Computed values

Formula & Symmetry & Case & Method & Result & measured \\
\hline
α-Bi2SeO5 & Aem2, No. 39 & - & rVV10 & formation energy from the elements -1.27 eV per atom & formation enthalpy -884.5 kJ/mol, or -1.146 eV/atom (polycrystal, 298.15 K, decomposition equilibrium) \\
ZrS3 & P21/m & -1.5% uniaxial strain along [010] & r2SCAN+D3(BJ) & volume per atom 20.7 Å³ per atom & - \\